First-principles data

We ran r2SCAN + spin-orbit coupling + Boltzmann transport with a constant mean free path on monoclinic CoGe (r²SCAN geometry, b < c < a setting) (remark: the same calculation in r2SCAN missed its lab check; so anisotropic that a polycrystal's value can lie far from the mean) and found that its nH(295 K) from the magnitude of the mean Hall coefficient is 11.8 ×10²² cm⁻³ and its μH/λ at 295 K (mean free path λ in nm) is 0.439 cm2/V·s.
We ran r2SCAN on r2SCAN+rVV10 geometries on a free-standing (101) film of 6 cation layers cut from tetragonal (P42/nmc) HfO2 (indexed on a 3.6 × 3.6 × 5.2 Å cell, 1×2 cell, bare, doped with 2 Y for Hf and 1 O vacancy per 89 Å² cell, dopants in the second cation layer) (remark: not checked against measurements; the doped film is only metastable) and found that its dopant formation energy with bixbyite Y2O3 as source and monoclinic HfO2 as sink is -0.824 eV per Y and its change in vacuum-level offset upon doping (face nearer the dopants minus far face) is -0.37 eV.
When the reaction RuI2* → RuI* + I* on Ru(0001) is calculated with rev-vdW-DF2 (remark: this method puts whole depositions too far uphill; a pose with a barely broken bond is lower), the surface reaction energy ΔE, each adsorbate in its own cell is -0.02 eV.
When gaseous WF5(OEt) (name: ethoxopentafluorotungsten) is calculated with B2GP-PLYP-D3(BJ)//ωB97X-D3(BJ) (remark: not checked against measurements), the vertical ionisation energy (VIE) is 12.37 eV, the EA_v is 1.74 eV, the electron affinity (adiabatic) is 2.30 eV and the anion vertical detachment energy is 2.82 eV.
We ran r2SCAN on r2SCAN+rVV10 geometries on a Cl atom (in ClH2Si; bonded to Si) of the adsorbed product of the step N-H* + SiH2Cl2 → N-SiH2Cl* + HCl on β-Si3N4(0001) with 6.0 NH2 and 6.0 NH per nm² (coverage 0.67 per nm²) (remark: the product may have lower forms) and found that its Bader effective charge of chlorine in the ground state is -0.79 e, its q_Bader(Cl) with the core hole (hole charge included) is 0.01 e and its adsorbate Bader electron gain in the core-hole state (overstates charge transfer) is 0.16.
We ran r²SCAN on the (111) cubic Pt surface (space group No. 225) (15.9 Å thick slab, relaxed (1×1) surface, cleaved between atomic layers 2.27 Å apart, Pt atom 2.31 Å below the topmost atom) (remark: a lower, probably false magnetic state was set aside) and found that its outward relaxation relative to the bulk-terminated position is -0.02 Å, its in-plane displacement from the bulk position is 0.00 Å, its partial charge from Bader analysis is 0.04 e and its minimum Pt-Pt distance is 2.784 Å.
We ran HSE06 on r2SCAN geometries on an H atom (neighbours Zn at 1.63 Å (which has 2 O), In at 1.97 Å (5 O); nearest O at 2.86 and 2.88 Å) at an O vacancy holding one H (charge 0; as H on metal; the missing O was bonded to 2 In and 1 Zn; nearest metals Zn at 1.7 Å, In at 2.3 Å, In at 2.4 Å, Ga at 3.2 Å and Ga at 3.7 Å) in low-density amorphous InGaZnO4 (4.75 g/cm³) (remark: not checked against measurements; a learned potential made the glass; this form is never the stable one in HSE06) and found that its Fermi contact term of the ¹H hyperfine interaction is 83 MHz, its principal value of A(¹H) with the smallest magnitude is 78.0 MHz, its ¹H hyperfine coupling tensor principal component (intermediate in magnitude) is 79.0 MHz and its ¹H A-tensor principal value (largest by absolute value) is 92.0 MHz.
We ran HSE on an N dangling bond (backed by three Ga) with added F near the interface of Al2O3 on GaN(0001) (1.3 Å into the GaN from its (000-1) nitrogen-face interface with Al2O3 (interface 2)) (remark: one site in one model; the site was built around H, so may be tight; a lower structure may be missing; the passivant doesn't stay bonded at the defect; the defect moves or rebonds away from this site; not checked against measurements) and found that its binding energy Eb referenced to an isolated F atom, positive for a bound state, with the defect charge unchanged at -1 is 2.31 eV, its F removal energy referenced to the free atom at EF = (Ec + Ev)/2 of GaN (positive if bound) is 2.31 eV and its binding energy relative to an isolated F atom with the Fermi level at the conduction band minimum of GaN (positive = bound) is 3.55 eV.